First-principles data

HSE06 gives Na₂SO₄-II a calculated minimum vertical gap between the valence and conduction bands of 7.22 eV.

r2SCAN+rVV10 predicts that orthorhombic Ag₂GeO₃ (P2₁2₁2₁) has a calculated minimum vertical gap between the valence and conduction bands of 0.49 eV.

HSE06 gives cubic SrPo (Fm3̄m) a calculated minimum vertical gap between the valence and conduction bands of 2.33 eV.

HSE06 predicts that orthorhombic NiVO₄ (Cmcm) has a calculated minimum vertical gap between the valence and conduction bands of 1.20 eV, a calculated density of 4.34 g/cm³ and an energy above the lowest-energy combination of other phases of 183 meV/atom.

HSE06 predicts that tetragonal ErVO₄ (I4₁/amd) (remark: 4f levels left out) has a calculated minimum vertical gap between the valence and conduction bands of 4.48 eV.

HSE06 gives SrLa2Al2O7 (Cmmm) a calculated minimum vertical gap between the valence and conduction bands of 4.68 eV.

HSE06 predicts that tetragonal CuGa₃As₂Te₂ (P4̄m2) has a calculated minimum vertical gap between the valence and conduction bands of 0.93 eV.